| formula | symmetry | system | method | result |
|---|---|---|---|---|
| Ni5InP | P4/mmm | Sb_P defect, 1 in 4 | DFT-r2SCAN | lattice constant a 3.710 Å; lattice constant c 6.414 Å; mean distance from the doped site to its 8 nearest neighbours 2.425 Å; change in volume per atom 3.962 % |
| CaYAuAg | F-43m | Zn substituting for Au, 1 in 8 | DFT-r2SCAN | lattice constant a 7.213 Å; mean distance from the doped site to its 8 nearest neighbours 3.145 Å; change in volume per atom 0.248 % |
| rhombohedral double perovskite Ba2BiTaO6 | - | Gd_Ba defect, 1 in 8 | DFT-PBEsol | lattice constant a 6.097 Å; lattice constant c 14.42 Å; mean distance from the doped site to its 3 nearest neighbours 2.315 Å; change in volume per atom -0.319 % |
| Ag5In3 | P3m1 | - | DFT-r2SCAN | lattice constant a 3.111 Å; lattice constant c 19.07 Å |